{"compound": "LaY3Ni8", "space_group": "Cm", "system": "neutral Ni vacancy (site 1 of 4), 36-atom cell", "method": "r²SCAN", "average displacement of first-nearest-neighbor atoms away from the defect site [Å]": 0.062, "maximum host-atom displacement [Å]": 0.470}
{"compound": "Zr2FeAl3", "space_group": "No. 166", "system": "neutral aluminum antisite on the zirconium site (Al_Zr), 24-atom cell", "method": "r²SCAN", "average displacement of first-nearest-neighbor atoms away from the defect site [Å]": -0.008, "maximum host-atom displacement [Å]": 0.120}
{"compound": "La2Cu3Ge", "space_group": "No. 69", "system": "neutral missing copper atom (v_Cu) (site 2 of 2), 36-atom cell", "method": "r²SCAN", "average displacement of first-nearest-neighbor atoms away from the defect site [Å]": 0.082, "maximum host-atom displacement [Å]": 0.144}
{"compound": "TiCrAlC", "space_group": "P-6m2", "system": "neutral Al vacancy (next to 6 Al and 6 Cr), 32-atom cell", "method": "r²SCAN", "average displacement of first-nearest-neighbor atoms away from the defect site [Å]": 0.027, "maximum host-atom displacement [Å]": 0.056}
{"compound": "Sr4RuGaO8", "space_group": "Cmmm", "system": "neutral Sr vacancy (site 2 of 2), 28-atom cell", "method": "r²SCAN", "remark": "not the ground state", "average displacement of first-nearest-neighbor atoms away from the defect site [Å]": 0.104, "maximum host-atom displacement [Å]": 0.201}
{"compound": "In2Ga5P2As5", "space_group": "No. 44", "system": "neutral missing indium atom (v_In) (next to 4 As), 28-atom cell", "method": "r²SCAN", "average displacement of first-nearest-neighbor atoms away from the defect site [Å]": -0.206, "maximum host-atom displacement [Å]": 0.216}
{"compound": "La6Ge3I5", "space_group": "P-1", "system": "neutral La vacancy (next to 4 Ge and 2 I), 28-atom cell", "method": "r²SCAN", "average displacement of first-nearest-neighbor atoms away from the defect site [Å]": 0.122, "maximum host-atom displacement [Å]": 0.223}
{"compound": "HfTi5Ga6", "space_group": "No. 71", "system": "neutral hafnium antisite on the gallium site (Hf_Ga) (next to 4 Ga, 2 Hf and 6 Ti), 36-atom cell", "method": "r²SCAN", "average displacement of first-nearest-neighbor atoms away from the defect site [Å]": 0.029, "maximum host-atom displacement [Å]": 0.074}
{"compound": "Y3Zn2Ga", "space_group": "No. 123", "system": "neutral missing zinc atom (v_Zn), 24-atom cell", "method": "r²SCAN", "average displacement of first-nearest-neighbor atoms away from the defect site [Å]": -0.024, "maximum host-atom displacement [Å]": 0.049}
{"compound": "CsH", "space_group": "P63/mmc", "system": "neutral H vacancy, 36-atom cell", "method": "r²SCAN", "average displacement of first-nearest-neighbor atoms away from the defect site [Å]": 0.107, "maximum host-atom displacement [Å]": 0.108}
{"compound": "MnAgIn2Se4", "space_group": "No. 121", "system": "neutral missing indium atom (v_In), 32-atom cell", "method": "r²SCAN", "average displacement of first-nearest-neighbor atoms away from the defect site [Å]": -0.140, "maximum host-atom displacement [Å]": 0.241}
{"compound": "Mg3HfCo8", "space_group": "No. 156", "system": "neutral magnesium antisite on the cobalt site (Mg_Co) (site 4 of 4), 36-atom cell", "method": "PBEsol", "average displacement of first-nearest-neighbor atoms away from the defect site [Å]": 0.067, "maximum host-atom displacement [Å]": 0.142}
{"compound": "Ga4Al2AsSb5", "space_group": "No. 1", "system": "neutral gallium antisite on the aluminum site (Ga_Al) (next to 4 Sb), 36-atom cell", "method": "r²SCAN", "average displacement of first-nearest-neighbor atoms away from the defect site [Å]": -0.012, "maximum host-atom displacement [Å]": 0.014}
{"compound": "Ga5AlAs2Sb4", "space_group": "No. 8", "system": "neutral gallium antisite on the arsenic site (Ga_As) (next to 4 Ga), 36-atom cell", "method": "r²SCAN", "average displacement of first-nearest-neighbor atoms away from the defect site [Å]": -0.047, "maximum host-atom displacement [Å]": 0.074}
{"compound": "HfPd2Ag", "space_group": "P4/mmm", "system": "neutral Ag vacancy, 32-atom cell", "method": "r²SCAN", "average displacement of first-nearest-neighbor atoms away from the defect site [Å]": -0.044, "maximum host-atom displacement [Å]": 0.087}
{"compound": "YScGa", "space_group": "No. 129", "system": "neutral gallium antisite on the scandium site (Ga_Sc), 24-atom cell", "method": "r²SCAN", "average displacement of first-nearest-neighbor atoms away from the defect site [Å]": -0.020, "maximum host-atom displacement [Å]": 0.104}
{"compound": "Y5ScCu4", "space_group": "P4/mmm", "system": "neutral Sc-on-Cu antisite (site 1 of 2), 40-atom cell", "method": "r²SCAN", "average displacement of first-nearest-neighbor atoms away from the defect site [Å]": 0.133, "maximum host-atom displacement [Å]": 0.281}
{"compound": "CdZn3S2Se2", "space_group": "Pm", "system": "neutral Zn-on-Cd antisite, 32-atom cell", "method": "HSE06", "average displacement of first-nearest-neighbor atoms away from the defect site [Å]": -0.147, "maximum host-atom displacement [Å]": 0.153}
{"compound": "Ti3CuGa3", "space_group": "No. 12", "system": "neutral missing titanium atom (v_Ti) (next to 3 Cu, 6 Ga and 4 Ti), 42-atom cell", "method": "r²SCAN", "average displacement of first-nearest-neighbor atoms away from the defect site [Å]": -0.010, "maximum host-atom displacement [Å]": 0.280}
{"compound": "ordered TaMoSe2.5Te1.5", "space_group": "No. 156", "system": "neutral tantalum antisite on the molybdenum site (Ta_Mo) (next to 6 Se), 36-atom cell", "method": "r²SCAN+rVV10", "average displacement of first-nearest-neighbor atoms away from the defect site [Å]": 0.028, "maximum host-atom displacement [Å]": 0.030}
{"compound": "Pb3Se2Te", "space_group": "No. 10", "system": "neutral missing selenium atom (v_Se) (site 3 of 3), 24-atom cell", "method": "r²SCAN", "average displacement of first-nearest-neighbor atoms away from the defect site [Å]": -0.100, "maximum host-atom displacement [Å]": 0.116}
{"compound": "ordered Hf0.6Zr0.4N", "space_group": "No. 8", "system": "neutral missing nitrogen atom (v_N) (site 3 of 5), 30-atom cell", "method": "r²SCAN", "average displacement of first-nearest-neighbor atoms away from the defect site [Å]": 0.102, "maximum host-atom displacement [Å]": 0.143}
{"compound": "Sn2Si7C", "space_group": "No. 160", "system": "neutral missing tin atom (v_Sn) (next to 3 C and 1 Si), 40-atom cell", "method": "r²SCAN", "average displacement of first-nearest-neighbor atoms away from the defect site [Å]": 0.212, "maximum host-atom displacement [Å]": 0.345}
{"compound": "Mg3Zn2Sn", "space_group": "P4/mmm", "system": "neutral Mg-on-Sn antisite, 54-atom cell", "method": "r²SCAN", "average displacement of first-nearest-neighbor atoms away from the defect site [Å]": -0.042, "maximum host-atom displacement [Å]": 0.166}